First-principles data

## W2N (P6_3/mmc)
r2SCAN results
remark: without LO-TO splitting
highest zone-center phonon: 575 cm⁻¹

## ilmenite-type SnCdO3, -0.75% uniaxial strain along [11-20]
GW (G0W0@PBE) results
calculated smallest direct gap: 2.417 eV
lab value: unstrained SnCdO3 (ilmenite, R-3): band gap 3.07 eV

## Al4In2P5As (P3m1)
LDA results
formation energy: -0.4 eV per atom

## BeZnS2 (P3m1)
PBEsol0 results
calculated band gap: 4.8 eV

## NiAl5 (P4/mmm)
PBEsol results
remark: without LO-TO splitting
highest zone-center phonon: 317 cm⁻¹

## Bi2MgO6 (C2/m)
LDA results
volume: 14 Å³ per atom

## GaPdIr2 (P4/mmm)
r2SCAN results
volume: 14 Å³ per atom

## AuNa2KSe2 (Pnnm)
r2SCAN results
lowest optical phonon at the zone centre (negative if imaginary): 37.35 cm⁻¹
mean electronic relative permittivity: 4.259
long-wavelength refractive index (mean over directions): 2.064